First-principles data

gaseous TaI, name: tantalum monoiodide | CCSD(T)//ωB97X-D3(BJ) (remark: not checked against measurements; includes a large, rough spin-orbit shift; a ground state's spin is unsure; not a one-electron transition, so may not be a spectrum's first strong band; probably a little low, as the bonds to iodine come out too short) | vertical EA 1.77 eV
gaseous AlH2Br, name: bromodihydridoaluminium | B2GP-PLYP-D3(BJ)//ωB97X-D3(BJ) (remark: not checked against measurements) | vertical EA 0.09 eV | adiabatic electron affinity EA_ad 0.66 eV | VDE (anion) 1.56 eV
gaseous ZrOI2, name: diiodooxozirconium | PBE0-D3(BJ)//ωB97X-D3(BJ) (remark: not checked against measurements; probably a little low, as the bonds to iodine come out too short) | vertical EA 2.09 eV | VDE (anion) 2.34 eV
gaseous PtMe, name: methylplatinum | ωB97M-V//ωB97X-D3(BJ) (remark: not checked against measurements; unsure, as CCSD(T) disagrees; includes a large, rough spin-orbit shift) | vertical EA 1.17 eV | adiabatic electron affinity EA_ad 1.21 eV | VDE (anion) 1.20 eV
gaseous TiBr4, name: titanium tetrabromide | CCSD(T)//ωB97X-D3(BJ) (remark: not checked against measurements; a large triples correction) | vertical EA 2.33 eV | adiabatic electron affinity EA_ad 2.80 eV | VDE (anion) 3.09 eV
gaseous Ru(CO)(NH3), name: ammine(carbonyl)ruthenium | CCSD(T)//ωB97X-D3(BJ) (remark: not checked against measurements; spin-contaminated) | vertical EA 0.78 eV | adiabatic electron affinity EA_ad 0.92 eV | VDE (anion) 0.92 eV
gaseous NMe2, name: dimethylaminyl radical | ωB97M-V//ωB97X-D3(BJ) (remark: not checked against measurements) | vertical EA 0.27 eV | VDE (anion) 0.53 eV
gaseous WS, name: tungsten monosulfide | CCSD(T)//ωB97X-D3(BJ) (remark: not checked against measurements; a ground state's spin is unsure) | vertical EA 1.37 eV | adiabatic electron affinity EA_ad 1.52 eV | VDE (anion) 1.59 eV
gaseous MnCp2, name: bis(cyclopentadienyl)manganese | PBE0-D3(BJ)//ωB97X-D3(BJ) (remark: not checked against measurements; a ground state's spin is unsure) | vertical EA 0.15 eV
gaseous S2Cl2, name: disulfur dichloride | B2GP-PLYP-D3(BJ)//ωB97X-D3(BJ) (remark: not checked against measurements) | vertical EA 0.49 eV | VDE (anion) 3.53 eV
gaseous PtO, name: platinum monoxide | B2GP-PLYP-D3(BJ)//ωB97X-D3(BJ) (remark: not checked against measurements; includes a large, rough spin-orbit shift) | vertical EA 2.08 eV | adiabatic electron affinity EA_ad 2.04 eV | VDE (anion) 2.13 eV
gaseous NiO, name: nickel monoxide | r2SCAN-D4//ωB97X-D3(BJ) (remark: not checked against measurements) | vertical EA 1.45 eV
gaseous RuI3, name: ruthenium triiodide | PBE0-D3(BJ)//ωB97X-D3(BJ) (remark: not checked against measurements; probably a little low, as the bonds to iodine come out too short) | vertical EA 3.02 eV | VDE (anion) 3.81 eV
gaseous V(OMe)2, name: dimethoxovanadium | B2GP-PLYP-D3(BJ)//ωB97X-D3(BJ) (remark: not checked against measurements; spin-contaminated) | vertical EA 0.05 eV | adiabatic electron affinity EA_ad 0.09 eV | VDE (anion) 0.10 eV
gaseous BaI2, name: barium diiodide | PBE0-D3(BJ)//ωB97X-D3(BJ) (remark: not checked against measurements; probably a little low, as the bonds to iodine come out too short) | vertical EA 1.06 eV | VDE (anion) 1.17 eV
gaseous WO, name: tungsten monoxide | PBE0-D3(BJ)//ωB97X-D3(BJ) (remark: not checked against measurements; includes a large, rough spin-orbit shift; a ground state's spin is unsure) | vertical EA 0.99 eV | adiabatic electron affinity EA_ad 1.05 eV
gaseous AlBr2I, name: dibromoiodoaluminium | ωB97M-V//ωB97X-D3(BJ) (remark: not checked against measurements) | vertical EA 0.30 eV | adiabatic electron affinity EA_ad 1.54 eV | VDE (anion) 2.60 eV
gaseous MnI3, name: manganese triiodide | PBE0-D3(BJ)//ωB97X-D3(BJ) (remark: not checked against measurements; probably a little low, as the bonds to iodine come out too short) | vertical EA 3.25 eV
gaseous Co(CO), name: carbonylcobalt | CCSD(T)//ωB97X-D3(BJ) (remark: not checked against measurements) | vertical EA 0.91 eV | adiabatic electron affinity EA_ad 0.96 eV | VDE (anion) 0.97 eV
gaseous CrOCl4, name: tetrachlorooxochromium | B2GP-PLYP-D3(BJ)//ωB97X-D3(BJ) (remark: not checked against measurements; the double hybrid and the other functionals disagree; spin-contaminated; an electronic state is unsure; not a one-electron transition, so may not be a spectrum's first strong band) | vertical EA 3.18 eV
gaseous AlI3, name: aluminium triiodide | B2GP-PLYP-D3(BJ)//ωB97X-D3(BJ) (remark: not checked against measurements) | vertical EA 0.24 eV | adiabatic electron affinity EA_ad 1.70 eV | VDE (anion) 2.60 eV
gaseous Rh(CO)(PH3), name: carbonyl(phosphine)rhodium | ωB97M-V//ωB97X-D3(BJ) (remark: not checked against measurements; unsure, as CCSD(T) disagrees) | vertical EA 0.67 eV | adiabatic electron affinity EA_ad 1.03 eV | VDE (anion) 1.57 eV
gaseous GaFI, name: fluoroiodogallium | ωB97M-V//ωB97X-D3(BJ) (remark: not checked against measurements; probably a little low, as the bonds to iodine come out too short) | vertical EA 2.46 eV | VDE (anion) 3.42 eV
gaseous Ni(EtCp), name: (ethylcyclopentadienyl)nickel | PBE0-D3(BJ)//ωB97X-D3(BJ) (remark: not checked against measurements) | vertical EA 0.67 eV
gaseous SrI2, name: strontium diiodide | CCSD(T)//ωB97X-D3(BJ) (remark: not checked against measurements; probably a little low, as the bonds to iodine come out too short) | vertical EA 1.10 eV | VDE (anion) 1.39 eV
gaseous MnO2, name: manganese dioxide | PBE0-D3(BJ)//ωB97X-D3(BJ) (remark: not checked against measurements) | vertical EA 2.16 eV | adiabatic electron affinity EA_ad 2.43 eV
gaseous LaI2(OH), name: hydroxodiiodolanthanum | B2GP-PLYP-D3(BJ)//ωB97X-D3(BJ) (remark: not checked against measurements; probably a little low, as the bonds to iodine come out too short) | vertical EA 1.15 eV | VDE (anion) 1.30 eV
gaseous IrBr, name: iridium monobromide | CCSD(T)//ωB97X-D3(BJ) (remark: not checked against measurements; includes a large, rough spin-orbit shift) | vertical EA 1.87 eV
gaseous OsI4, name: osmium tetraiodide | ωB97M-V//ωB97X-D3(BJ) (remark: not checked against measurements; probably a little low, as the bonds to iodine come out too short) | vertical EA 2.88 eV | VDE (anion) 4.15 eV
gaseous TiI2, name: titanium diiodide | B2GP-PLYP-D3(BJ)//ωB97X-D3(BJ) (remark: not checked against measurements; probably a little low, as the bonds to iodine come out too short) | vertical EA 1.38 eV
gaseous InMeI, name: iodo(methyl)indium | r2SCAN-D4//ωB97X-D3(BJ) (remark: not checked against measurements; probably a little low, as the bonds to iodine come out too short) | vertical EA 1.55 eV | VDE (anion) 2.29 eV
gaseous MoOS, name: oxosulfidomolybdenum | CCSD(T)//ωB97X-D3(BJ) (remark: not checked against measurements) | vertical EA 2.04 eV | adiabatic electron affinity EA_ad 2.36 eV | VDE (anion) 2.58 eV